DFT results

hexagonal Mn5Si3C (P63/mcm) / r2SCAN meta-GGA / bulk modulus 159 GPa
monoclinic FeV(BO3)2 (P2/c) / r²SCAN+U / bulk modulus 200 GPa
tetragonal CaBe4CN2 (P4/mmm) / r2SCAN meta-GGA / bulk modulus 167 GPa
zirconium nickel tin half-Heusler / r2SCAN meta-GGA / bulk modulus 132 GPa
orthorhombic TaMnB2 (Pnma) / r2SCAN meta-GGA / bulk modulus 251 GPa
rhombohedral InZr3F13 (R-3m) / r²SCAN+rVV10 / bulk modulus 41 GPa
monoclinic Be4SiN4 (Cm) / r2SCAN meta-GGA / bulk modulus 226 GPa
trigonal Li2O (lithium oxide) (P-3) / r2SCAN meta-GGA / bulk modulus 82 GPa [observed: Li2O (anti-fluorite, Fm-3m): bulk modulus 90 GPa]
trigonal ZnInPTe (P3m1) / r²SCAN+rVV10 / bulk modulus 60 GPa
rhombohedral Fe5Be6Zn2 (R-3m) / DFT (PBEsol) / bulk modulus 156 GPa
VMnC (P4/mmm) / r2SCAN meta-GGA / bulk modulus 189 GPa
Mg4NiMn3O8 (C222) / r²SCAN+U / bulk modulus 169 GPa